First-principles data

Calculations on TiSn2GeO8 [P-1] with HSE06 yield a calculated lowest direct band-gap energy E_dir of 3.903 eV.